First-principles data

## cubic double perovskite strontium aluminum tantalate, (111) face, terminated by a half layer of Al over SrO₃
r²SCAN results
outward shift δz of outer Al atoms with respect to mid-slab: -0.62 Å

## Zr₃SiC (Cmcm), (010) face, terminated by a half layer of Si over 2 Zr
r²SCAN results
outward shift δz of outer Si atoms with respect to mid-slab: -0.31 Å